Calculated properties

formula; space group; case; method; remark; result
4H-SiC; P63mc; interstitial Hf, in the lowest form on its migration path; hybrid DFT (HSE06); "a rival form or path lies close; not checked against measurements"; "algebraically smallest eigenvalue of Pij, the elastic dipole tensor, in the +4 charge state with EF at the valence-band edge (positive if the crystal expands) 2.6 eV; middle of the three eigenvalues of the elastic dipole P, charge state q = +4, Fermi level pinned at the VBM, P > 0 for expansion 38.2 eV; P1 in the +4 charge state for EF = Ev (elastic dipole principal values ordered P1 ≥ P2 ≥ P3, positive for dilatation of the crystal) 41.5 eV"
HfSiO4; I41/amd; Mn on Hf's site, in its lowest form at each charge; DD-r2SCAN; "the supercell may bias an open shell's anisotropy; not checked against measurements"; "algebraically smallest eigenvalue of Pij, the elastic dipole tensor, in the -1 charge state with EF at the valence-band edge (positive if the crystal expands) -10.3 eV; middle of the three eigenvalues of the elastic dipole P, charge state q = -1, Fermi level pinned at the VBM, P > 0 for expansion -6.6 eV; P1 in the -1 charge state for EF = Ev (elastic dipole principal values ordered P1 ≥ P2 ≥ P3, positive for dilatation of the crystal) 3.2 eV"
theta-copper dialuminide; -; Ga incorporated on the Al sublattice; DFT (r2SCAN); not checked against measurements; "lowest eigenvalue of the elastic dipole tensor (positive for lattice expansion) 0.2 eV; median of the three elastic dipole tensor eigenvalues (positive when the crystal tends to expand) 0.5 eV; largest eigenvalue of the defect force-dipole tensor (positive when the defect expands the lattice) 0.6 eV"
beta-Ga2O3; C2/m; interstitial S, in the lowest form on its migration path; DFT-PBEsol; "a rival form or path lies close; not checked against measurements"; "algebraically smallest eigenvalue of Pij, the elastic dipole tensor, in the 0 charge state (positive if the crystal expands) 17.6 eV; middle principal value of the elastic dipole tensor Pij at q = 0 (positive = expands the crystal) 19.9 eV; largest principal value of the elastic dipole tensor in charge state 0 (positive for lattice expansion) 27.7 eV"
α-quartz SiO2; P3221; interstitial Pt, in its lowest form at each charge; DD-r2SCAN; "the supercell may bias an open shell's anisotropy; not checked against measurements"; "algebraically smallest eigenvalue of Pij, the elastic dipole tensor, in the +1 charge state with EF at the valence-band edge (positive if the crystal expands) 2.1 eV; middle of the three eigenvalues of the elastic dipole P, charge state q = +1, Fermi level pinned at the VBM, P > 0 for expansion 3.2 eV; P1 in the +1 charge state for EF = Ev (elastic dipole principal values ordered P1 ≥ P2 ≥ P3, positive for dilatation of the crystal) 6.8 eV"
o-hafnium dioxide; Pca2_1; Li interstitial defect, in the lowest-energy configuration along its migration path; DFT-PBEsol; not checked against measurements; "algebraically smallest eigenvalue of Pij, the elastic dipole tensor, in the +1 charge state with EF at the valence-band edge (positive if the crystal expands) 3.0 eV; middle of the three eigenvalues of the elastic dipole P, charge state q = +1, Fermi level pinned at the VBM, P > 0 for expansion 4.3 eV; P1 in the +1 charge state for EF = Ev (elastic dipole principal values ordered P1 ≥ P2 ≥ P3, positive for dilatation of the crystal) 10.8 eV"
ordered Hf0.5Zr0.5O2; Pc; F incorporated on the O sublattice paired with Si incorporated on the Hf sublattice, chemically ordered alloy, most stable configuration at every charge state; hybrid DFT (HSE06); not checked against measurements; "algebraically smallest eigenvalue of Pij, the elastic dipole tensor, in the +1 charge state with EF at the valence-band edge (positive if the crystal expands) -0.4 eV; middle of the three eigenvalues of the elastic dipole P, charge state q = +1, Fermi level pinned at the VBM, P > 0 for expansion 9.3 eV; P1 in the +1 charge state for EF = Ev (elastic dipole principal values ordered P1 ≥ P2 ≥ P3, positive for dilatation of the crystal) 10.1 eV"
InGaZnO4; P2/m; Al on Zn's site next to N on O's site, with its cations ordered, in its lowest form at each charge; DFT (r2SCAN); "the supercell may bias an open shell's anisotropy; not checked against measurements"; "algebraically smallest eigenvalue of Pij, the elastic dipole tensor, in the +1 charge state with EF at the valence-band edge (positive if the crystal expands) -3.8 eV; middle of the three eigenvalues of the elastic dipole P, charge state q = +1, Fermi level pinned at the VBM, P > 0 for expansion -2.9 eV; P1 in the +1 charge state for EF = Ev (elastic dipole principal values ordered P1 ≥ P2 ≥ P3, positive for dilatation of the crystal) 2.7 eV"
w-aluminium nitride; -; Mg interstitial defect, in the lowest-energy configuration along its migration path; DFT-PBEsol; "a rival form or path lies close; not checked against measurements"; "algebraically smallest eigenvalue of Pij, the elastic dipole tensor, in the +2 charge state with EF at the valence-band edge (positive if the crystal expands) 7.8 eV; middle of the three eigenvalues of the elastic dipole P, charge state q = +2, Fermi level pinned at the VBM, P > 0 for expansion 7.8 eV; P1 in the +2 charge state for EF = Ev (elastic dipole principal values ordered P1 ≥ P2 ≥ P3, positive for dilatation of the crystal) 20.2 eV"
alpha-Al2O3; R-3c; Cl on O's site next to interstitial O, in its lowest form at each charge; DD-r2SCAN; not checked against measurements; "algebraically smallest eigenvalue of Pij, the elastic dipole tensor, in the +1 charge state with EF at the valence-band edge (positive if the crystal expands) 23.4 eV; middle of the three eigenvalues of the elastic dipole P, charge state q = +1, Fermi level pinned at the VBM, P > 0 for expansion 39.6 eV; P1 in the +1 charge state for EF = Ev (elastic dipole principal values ordered P1 ≥ P2 ≥ P3, positive for dilatation of the crystal) 45.3 eV"
wurtzite gallium mononitride; P6_3mc; Zn incorporated on the Ga sublattice, lowest formation energy configuration for each q; DD-r2SCAN; not checked against measurements; "algebraically smallest eigenvalue of Pij, the elastic dipole tensor, in the -1 charge state with EF at the valence-band edge (positive if the crystal expands) 1.6 eV; middle of the three eigenvalues of the elastic dipole P, charge state q = -1, Fermi level pinned at the VBM, P > 0 for expansion 1.6 eV; P1 in the -1 charge state for EF = Ev (elastic dipole principal values ordered P1 ≥ P2 ≥ P3, positive for dilatation of the crystal) 4.4 eV"
beta-Si3N4; P63/m; O on N's site next to Si on N's site, in its lowest form at each charge; hybrid DFT (HSE06); not checked against measurements; "algebraically smallest eigenvalue of Pij, the elastic dipole tensor, in the 0 charge state (positive if the crystal expands) 3.3 eV; middle principal value of the elastic dipole tensor Pij at q = 0 (positive = expands the crystal) 21.3 eV; largest principal value of the elastic dipole tensor in charge state 0 (positive for lattice expansion) 27.0 eV"
diamond (carbon); -; Co substitutional, lowest formation energy configuration for each q; DFT (r2SCAN); -; "algebraically smallest eigenvalue of Pij, the elastic dipole tensor, in the 0 charge state (positive if the crystal expands) 17.3 eV; middle principal value of the elastic dipole tensor Pij at q = 0 (positive = expands the crystal) 17.7 eV; largest principal value of the elastic dipole tensor in charge state 0 (positive for lattice expansion) 31.9 eV"
anatase (titanium(IV) oxide); -; F incorporated on the O sublattice paired with Mg incorporated on the Ti sublattice, lowest formation energy configuration for each q; DD-r2SCAN; not checked against measurements; "algebraically smallest eigenvalue of Pij, the elastic dipole tensor, in the -1 charge state with EF at the valence-band edge (positive if the crystal expands) 2.2 eV; middle of the three eigenvalues of the elastic dipole P, charge state q = -1, Fermi level pinned at the VBM, P > 0 for expansion 6.6 eV; P1 in the -1 charge state for EF = Ev (elastic dipole principal values ordered P1 ≥ P2 ≥ P3, positive for dilatation of the crystal) 9.9 eV"
c-elemental silicon; -; Cu substitutional, lowest formation energy configuration for each q; hybrid DFT (HSE06); -; "algebraically smallest eigenvalue of Pij, the elastic dipole tensor, in the -2 charge state with EF at the valence-band edge (positive if the crystal expands) -6.4 eV; middle of the three eigenvalues of the elastic dipole P, charge state q = -2, Fermi level pinned at the VBM, P > 0 for expansion 0.3 eV; P1 in the -2 charge state for EF = Ev (elastic dipole principal values ordered P1 ≥ P2 ≥ P3, positive for dilatation of the crystal) 0.3 eV"
bixbyite indium sesquioxide; -; F incorporated on the O sublattice paired with N incorporated on the O sublattice, lowest formation energy configuration for each q; DFT (r2SCAN); "the supercell may bias an open shell's anisotropy; not checked against measurements"; "algebraically smallest eigenvalue of Pij, the elastic dipole tensor, in the +1 charge state with EF at the valence-band edge (positive if the crystal expands) 3.4 eV; middle of the three eigenvalues of the elastic dipole P, charge state q = +1, Fermi level pinned at the VBM, P > 0 for expansion 3.9 eV; P1 in the +1 charge state for EF = Ev (elastic dipole principal values ordered P1 ≥ P2 ≥ P3, positive for dilatation of the crystal) 7.3 eV"
diamond-cubic germanium; Fd-3m; C substitutional paired with a F interstitial defect, lowest formation energy configuration for each q; hybrid DFT (HSE06); -; "algebraically smallest eigenvalue of Pij, the elastic dipole tensor, in the +1 charge state with EF at the valence-band edge (positive if the crystal expands) -8.6 eV; middle of the three eigenvalues of the elastic dipole P, charge state q = +1, Fermi level pinned at the VBM, P > 0 for expansion -8.3 eV; P1 in the +1 charge state for EF = Ev (elastic dipole principal values ordered P1 ≥ P2 ≥ P3, positive for dilatation of the crystal) 2.7 eV"
zincite (zinc monoxide); -; Sn incorporated on the Zn sublattice, lowest formation energy configuration for each q; HSEsol; "unreliable, as a carrier is only weakly bound; not checked against measurements"; "algebraically smallest eigenvalue of Pij, the elastic dipole tensor, in the +1 charge state with EF at the valence-band edge (positive if the crystal expands) 11.0 eV; middle of the three eigenvalues of the elastic dipole P, charge state q = +1, Fermi level pinned at the VBM, P > 0 for expansion 12.8 eV; P1 in the +1 charge state for EF = Ev (elastic dipole principal values ordered P1 ≥ P2 ≥ P3, positive for dilatation of the crystal) 12.8 eV"
monoclinic ZrO2; P21/c; W on Zr's site, in its lowest form at each charge; hybrid DFT (HSE06); "the supercell may bias an open shell's anisotropy; not checked against measurements"; "algebraically smallest eigenvalue of Pij, the elastic dipole tensor, in the 0 charge state (positive if the crystal expands) -6.0 eV; middle principal value of the elastic dipole tensor Pij at q = 0 (positive = expands the crystal) -5.4 eV; largest principal value of the elastic dipole tensor in charge state 0 (positive for lattice expansion) -2.8 eV"
cubic boron nitride; -; Zn interstitial defect, in the lowest-energy configuration along its migration path; DFT-PBEsol; "a rival form or path lies close; not checked against measurements"; "algebraically smallest eigenvalue of Pij, the elastic dipole tensor, in the +2 charge state with EF at the valence-band edge (positive if the crystal expands) 30.1 eV; middle of the three eigenvalues of the elastic dipole P, charge state q = +2, Fermi level pinned at the VBM, P > 0 for expansion 40.7 eV; P1 in the +2 charge state for EF = Ev (elastic dipole principal values ordered P1 ≥ P2 ≥ P3, positive for dilatation of the crystal) 42.5 eV"